DFT results

[hybrid DFT (HSE06)] O interstitial near the amorphous Al2O3/amorphous SiO2 interface, depth of 5.5 Å in amorphous SiO2 from interface 1, 2 Si neighbor(s) in charge state +1, 2 Si neighbor(s) in charge state -2 (remark: one site in one model; includes a wider rearrangement of the stack; the defect moves or rebonds away from this site; not converged with the cell's size; its depth differs with its charge; this method missed its lab check): 0/-2 trap level above the valence band edge of amorphous Al2O3 = 1.68 eV, depth of the (0/-2) defect level below the conduction band edge of amorphous Al2O3 = 3.76 eV, 0/-2 trap level above the valence band edge of amorphous SiO2 = 2.19 eV, depth of the (0/-2) defect level below the conduction band edge of amorphous SiO2 = 5.28 eV